crystal & space group & system & theory & remark & result \\
\hline
YRhAl$_5$ & P4/mmm & $\mathrm{He_{i}}$ (q = 0) center, relative to the pure elements, supercell of 56 atoms & r2SCAN & - & defect formation energy 1.4 eV \\
Ni$_2$SeTe$_2$ & P$\bar{1}$ & (001) face, 19.9-Å-thick slab & HSEsol & - & theoretical band gap 0.0 eV \\
Pt$_5$Ni & P$\bar{6}$2m & (10$\bar{1}$0) face, 16.3-Å-thick slab & HISS & doubtful: it includes the strain energy of another functional's geometry & surface energy 1.8 J/m² \\
TaNb$_2$MoCo$_{12}$ & I4mm & $\mathrm{Vac_{Co}}$ (q = 0) center (site 2 of 4), calculated in a cell of 32 atoms & r2SCAN & - & density of states within about 0.4 eV of the Fermi level 0.840 states/eV per atom \\
BaCaRh$_2$Ge$_2$ & P4mm & $\mathrm{Ge_{Rh}}$ (q = 0) center, relative to the pure elements, supercell of 24 atoms & MACE-MPA-0 (machine-learned potential) & - & defect formation energy 1.7 eV \\
Y$_6$AsSb$_5$ & C2/m & (010) face, 12.8-Å-thick slab & r2SCAN & - & work function 4.1 eV \\
InGaSe$_2$ & Pmma & sheet, N = 2 layers & HSE06+D3 & - & theoretical band gap 2.1 eV \\
Rb2KNbO4 & I-42m & neutral K-on-Rb antisite, 40-atom cell & HSE06 & - & theoretical widest gap near the Fermi level 4.710 eV; theoretical gap between filled and empty levels 4.710 eV \\
Mn3PtS8 & R-3m & - & rVV10 & - & largest spin moment on one atom 2.881 μB \\
RbCrSe$_2$ & P$\bar{3}$m1 & - & rSCAN & doubtful: it includes the strain energy of another functional's geometry & energy of formation -1.0 eV per atom \\
Ti$_3$Pd$_4$ & I4/mmm & (001) face, 10.2-Å-thick slab & r²SCAN+SOC & - & theoretical band gap 0.0 eV \\
MgNb$_2$Ir$_2$ & P4/mbm & (100) face, 11.5-Å-thick slab & HSEsol & - & theoretical band gap 0.0 eV \\
barium thiosilicate & P2$_1$/m & $\mathrm{Ga_{Si}}$ center, substituted fraction x = 1/4 & PET-OMat-S (machine-learned potential) & - & substitution energy 1.4 eV \\
MoBiO4 & Pnc2 & - & r²SCAN+SOC & - & theoretical band gap 0.0 eV \\
Cd$_2$MgZnSTe$_3$ & Cm & - & PBEsol & - & volume 30 Å³ per atom \\
Sr$_4$Sb$_3$ & I$\bar{4}$3d & $\mathrm{Sb_{Sr}}$ (q = 0) center, 28-atom cell, Sr-rich growth conditions & r2SCAN & - & defect formation energy 4.8 eV \\
Zr$_6$RhSb$_2$ & P31m & $\mathrm{Vac_{Sb}}$ (q = 0) center, calculated in a cell of 27 atoms & HSE06 & - & density of states within about 0.4 eV of the Fermi level 0.694 states/eV per atom \\
Ti2Ni2Al & P4/mbm & (100) surface, 10.1 Å film & HSE06 & doubtful: it includes the strain energy of another functional's geometry & surface energy 2.5 J/m² \\
CaRuCoSi$_2$ & I$\bar{4}$m2 & $\mathrm{Vac_{Ca}}$ (q = 0) center, relative to the pure elements, supercell of 25 atoms & AM05 & doubtful: it includes the strain energy of another functional's geometry & defect formation energy 3.8 eV \\
Hf$_3$Si$_2$ & P4/mbm & $\mathrm{Vac_{Hf}}$ (q = 0) center (6-fold site), calculated in a cell of 30 atoms & r2SCAN & - & mean outward shift of the defect site's first shell of neighbours -0.027 Å; largest shift of a host atom 0.054 Å \\
V$_3$Al & Pm$\bar{3}$n & $\mathrm{Re_{Al}}$ center, dopant: Re, 25% & HSE06 & - & density of states within about 0.4 eV of the Fermi level 0.836 states/eV per atom \\
aluminum monoselenide & Cm & - & r²SCAN+D3(BJ) & - & volume 25 Å³ per atom \\
Y2CdGe2 & P4/mbm & Hg substituting for Cd, 1 in 6 & SevenNet-l3i5 (machine-learned potential) & - & substitution energy 0.2 eV \\
Ni$_5$Si$_2$ & Cccm & $\mathrm{Vac_{Ni}}$ (q = 0) center (12-fold site), calculated in a cell of 28 atoms & r2SCAN & - & mean outward shift of the defect site's first shell of neighbours -0.056 Å; largest shift of a host atom 0.199 Å \\